Simulation summary

r2SCAN+rVV10 run on Ba2HoInS5 (space group Cmc21, #36) finished: hole mass (along b) = 0.68 m_e, hole mass (along c) = 3.0 m_e, hole mass (along a) = 3.3 m_e
r2SCAN meta-GGA run on GeRh4Zn2Zr (space group P4/mmm, #123) finished: wavelength (dip in reflectance) = 670 nm, reflectance (dip in reflectance) = 48 %
r2SCAN meta-GGA run on CaPdSr (space group Pnma, #62) finished: reflectance (450 nm) = 36 %, reflectance (550 nm) = 49 %, reflectance (633 nm) = 60 %, reflectance (650 nm) = 61 %
r2SCAN meta-GGA run on K6O9S2 (space group Fm-3m, #225) finished: field gradient Vzz (K) = -0.92 ×10²¹ V/m², field gradient's asymmetry (K) = 0.00, quadrupole coupling size (K) = 1.34 MHz, highest NQR line (K) = 0.668 MHz, field gradient Vzz (S) = 0.00 ×10²¹ V/m²
r2SCAN meta-GGA run on HfPd6Al (space group P4/mmm) (remark: metallic, and in good metals electrons carry most of the heat) finished: bulk over shear modulus = 2.97, longitudinal sound speed = 4.85 km/s, transverse sound speed = 2.34 km/s, mean sound speed = 2.63 km/s, Debye temperature = 316 K, minimum lattice thermal conductivity = 0.86 W/(m K)
r2SCAN+rVV10 run on CoCs2Pt2Se4 (space group Fmmm, #69) finished: distance to the next valence band of its spin = 0.16 eV
r2SCAN+rVV10 run on CTa2Te2 (space group R-3m, #166) finished: bulk modulus = 60 GPa
r2SCAN meta-GGA run on Mg5SbSc6 (space group Cmmm, #65) finished: states at the Fermi level per eV per atom of its element (Sc 3d) = 1.20, states at the Fermi level per eV per atom of its element (Sb 5s) = 0.006, states at the Fermi level per eV per atom of its element (Sb 5p) = 0.12
r2SCAN+U+rVV10 run on Br9Cr2PbRb3 (space group Cm, #8) finished: hole mass (at 20° from [101]) = 0.81 m_e, hole mass (along [10−1]) = 1.9 m_e, hole mass (along b) = 1.9 m_e
r2SCAN meta-GGA run on Ca2MgN4Np (space group I4/mmm, #139) finished: nearest neighbours (Np–N) = 1.99 Å, nearest neighbours (Mg–N) = 2.33 Å, nearest neighbours (Ca–N) = 2.39 Å
r2SCAN meta-GGA run on Al4NiRh5 (space group P4/mmm, #123) finished: field gradient Vzz (Ni) = -4.43 ×10²¹ V/m², field gradient's asymmetry (Ni) = 0.00, quadrupole coupling size (Ni) = 17.4 MHz, highest NQR line (Ni) = 8.68 MHz
r2SCAN+rVV10 run on Si(NH3)2F4·2NH3 (space group Cmce, #64) finished: gap slope with pressure = 79.1 meV/GPa, calculated gap slope with log volume = -1.60 eV, calculated least direct gap slope with log volume = -1.60 eV, hydrostatic bulk modulus = 20.2 GPa